| compound | symmetry | system | method | remark | surface energy [J m⁻²] |
|---|---|---|---|---|---|
| Sc<sub>2</sub>InAlN<sub>4</sub> | P4mm | (110) surface, thickness t = 8.9 Å | r2SCAN+D3(BJ) | - | 1.28 |
| BaIr<sub>2</sub>PdGa<sub>4</sub> | R-3m | (11-20) surface, thickness t = 4.3 Å | BEEF-vdW | doubtful: it includes the strain energy of another functional's geometry | 0.91 |
| VPd2Au | R3m | (11-20) surface, 8.3 Å film | PBEsol | - | 1.83 |
| CoAl3 | P42/mnm | (100) surface, 6.2 Å film | OFR2 | doubtful: it includes the strain energy of another functional's geometry | 2.00 |
| BaRhIrSn<sub>2</sub> | P4/nmm | (100) surface, thickness t = 9.2 Å | PBEsol | - | 0.96 |
| UMoC<sub>2</sub> | Pnma | (100) surface, thickness t = 11.2 Å | r2SCAN | - | 3.45 |
| LaFeIrSi<sub>2</sub> | I-4m2 | (100) surface, thickness t = 8.1 Å | r2SCAN | - | 1.62 |
| Ta2Nb2CN | P3m1 | (11-20) surface, 9.3 Å film | PET-MAD-S 1.6 (machine-learned potential) | - | 3.24 |
| V<sub>5</sub>Ge | Cmmm | (010) surface, thickness t = 12.2 Å | HSE06 | doubtful: it includes the strain energy of another functional's geometry | 3.27 |
| NiCu | R-3m | (10-11) surface, thickness t = 8.5 Å | r2SCAN | - | 2.02 |
| V<sub>4</sub>Mo<sub>5</sub> | I4/mmm | (110) surface, thickness t = 6.5 Å | PBEsol | - | 3.09 |
| Ti<sub>4</sub>C<sub>3</sub>O | R-3m | (11-20) surface, thickness t = 7.6 Å | r2SCAN+rVV10 | doubtful: it includes the strain energy of another functional's geometry | 3.49 |
| Ta<sub>5</sub>Nb<sub>4</sub>Pd | P4/mmm | (110) surface, thickness t = 9.3 Å | HSE06 | doubtful: it includes the strain energy of another functional's geometry | 2.38 |
| NbW<sub>4</sub> | C2/m | (110) surface, thickness t = 4.2 Å | optB88-vdW | doubtful: it includes the strain energy of another functional's geometry | 3.44 |
| LaIrRhSnP | P4/nmm | (100) surface, 6.2 Å film | PBEsol | - | 1.26 |
| ScRhCu<sub>2</sub> | I4/mmm | (100) surface, thickness t = 7.3 Å | PET-OMAD-S (machine-learned potential) | - | 1.88 |